According to r2SCAN meta-GGA, orthorhombic NiYSe (nickel yttrium selenide) (Amm2) has a formation enthalpy of -1.16 eV/atom. At the DFT (PBEsol) level, rhombohedral PtS (platinous sulfide) (R3m) shows a formation enthalpy of -0.17 eV/atom. In experiments on PtS (cooperite, P42/mmc), the formation enthalpy is -81.6 kJ/mol.